Formula & Space group & Functional & Calculated smallest direct gap [eV] & Hole mass (harmonic mean over directions) [m_e] \\
\hline
Al₃AsSb₂ & P3m1 & HSE06 hybrid DFT & 1.099 & 0.215 \\